samarium gallium garnet (Sm₃Ga₅O₁₂) | DFT (r2SCAN) | DOS effective mass m_d* of the conduction band: 0.34 mₑ | conduction band effective density of states N_c at 300 K: 5e+18 cm^-3 | E_CB2 − E_CB1: 0.91 eV | m_h*: 5.8 mₑ | hole DOS effective mass: 9.0 mₑ | N_V (300 K): 6.7e+20 cm^-3
La4CoRu3Si4 (P-4m2) | DFT (r2SCAN) | interband ε_2 at 3 eV: 14 | interband ε_2 at 5 eV: 8.8
RbNaOs₂O₈ (No. 12) | r2SCAN shifted to the HSE06 gap | refractive index extrapolated to infinite wavelength: 1.84 | high-frequency dielectric constant: 3.39 | optical constant n at 589 nm: 1.69 | Δn (long-wavelength limit): 0.036 | birefringence at a wavelength of 589 nm: 0.346 | direct absorption onset at α = 1 μm⁻¹: 1.54 eV
HgBeSe₂ (No. 33) | DFT (r2SCAN) | average electron effective mass: 0.16 mₑ
Zr4CoIr (I422) | DFT (r2SCAN) | N(E_F) with SOC: 0.95 per eV per atom | binding energy per atom relative to free atoms (SOC included): 6.01 eV/atom
Ce₂Pt₂Cd (No. 127) | DFT (r2SCAN) | avg. Bader vol. (Ce): 20.3 Å3 | avg. Bader vol. (Pt): 26.1 Å3 | avg. Bader vol. (Cd): 25.1 Å3
MgIr₂Zn₆ (No. 166) | DFT (r2SCAN) | wavelength at the reflectance minimum: 500 nm | dip reflectivity R_dip: 39 %
CoSbF₅ (No. 15) | r2SCAN+U | electron effective mass along a direction 8° from [101̄]: 4.8 mₑ | electron effective mass along a direction 12° from [101]: 7.9 mₑ | electron effective mass along the b axis: 10 mₑ
EuCr(PO₄)₂ (No. 15) | r2SCAN+U | site-projected magnetic moment of Eu: 6.17 Bohr magnetons | site-projected magnetic moment of Cr: 2.27 Bohr magnetons
Ba₂LaTeO₆ (No. 87) | hybrid DFT (HSE06) | magnitude of the largest Te magnetic moment within atomic spheres: 0.15 Bohr magnetons | magnitude of the largest O magnetic moment within atomic spheres: 0.12 Bohr magnetons
TaCo₂B₂ (No. 36) | DFT (r2SCAN) | cell volume per atom: 10 Å³ per atom
Pt₅Ge₂ (No. 15) | DFT (r2SCAN) | interband ε_2 at 0.5 eV: 97 | interband ε_2 at 0.75 eV: 68 | interband ε_2 at 1 eV: 44 | interband ε_2 at 1.25 eV: 34 | interband ε_2 at 1.5 eV: 29 | interband ε_2 at 2 eV: 23